Calculated properties

compound & system & method & mixing energy relative to isostructural Sn$_3$S$_2$Se$_3$Te and Ge$_3$S$_2$Se$_3$Te sheets [meV atom⁻¹] \\
\hline
Sn$_2$GeS$_2$Se$_3$Te & two-dimensional (2D) nanosheet & PBE & 17.25 \\